Simulation summary

P42/nmc HfO2(101) on R-3m KTbS2(0001) by r2SCAN+rVV10 -> work of separation (WoS) 0.23 J/m2, shortest nearest-neighbor distance across the interface 2.86 Å, potential step due to the interface dipole 0.55 eV
bilayer Zr2AsTe2 by r2SCAN+rVV10 -> k_n 52.3 GPa/nm, tangential interface stiffness (K_t) 19.3 GPa/nm, z_min(upper-layer nuclei) − z_max(lower-layer nuclei) 3.246 Å